Task: estimate the DFT (r2SCAN) result for tetragonal SnCd2SiSb4 (I-4, #82) (remark: doubtful: the gap is so narrow that the bands may be inverted).
Answer: electron effective mass m* 0.02 m_e

Q: What does DFT (LDA) give for chalcopyrite SnZnAs2 (I-42d, #122)?
A: The highest phonon frequency at q = 0 for the cell used in the calculation is 251.6 1/cm.

Task: estimate the PBEsol0 result for rhombohedral HfCaO3 (R3c, #161).
Answer: average volume per atom 12.7 A^3/atom

Task: estimate the PET-MAD-S 1.6 (machine-learned potential) result for TaVWRu (P4mm) (-4.5% uniaxial strain along [110]).
Answer: average volume per atom 14.9 A^3/atom

Q: What does PET-MAD-S 1.6 (machine-learned potential) give for orthorhombic PdKRbBr4 (Pmmm, #47) (under 3 GPa) (remark: without LO-TO splitting)?
A: The top zone-centre optical mode is 257 1/cm.

Q: What does DFT-PBEsol give for Sr2YAgSe4 (P2/m)?
A: The average volume per atom is 26.2 A^3/atom.

Q: What does DFT (r2SCAN) give for rhombohedral Cr2NbC2 (R-3m, #166) (uniaxial strain ∥ [1-100]: +1.5%) (remark: doubtful)?
A: The c lattice constant is 20.48 angstrom.

Q: What does SevenNet-l3i5 (machine-learned potential) give for rhombohedral SnMgAsSb (R3m, #160)?
A: The softest optical mode frequency at q = 0 (negative if unstable) is 41.61 1/cm.

Task: estimate the DFT (LDA) result for monoclinic AlZnCu4 (C2/m, #12) (biaxially strained by -0.75% in the (100) plane).
Answer: mean density of states in a window of roughly ±0.2 eV centred on EF 0.268 states/eV per atom

Q: What does SevenNet-0 (machine-learned potential) give for rhombohedral PbAg2GeCl6 (R3, #146)?
A: The formation energy from the elements is -0.84 eV/atom.

Task: estimate the r²SCAN+rVV10 result for monoclinic CuMnSr4O6 (C2/m, #12).
Answer: average volume per atom 14.4 A^3/atom

Q: What does hybrid DFT (HSE06) give for orthorhombic KRbSe (Pnma, #62)?
A: The calculated band gap is 2.83 eV.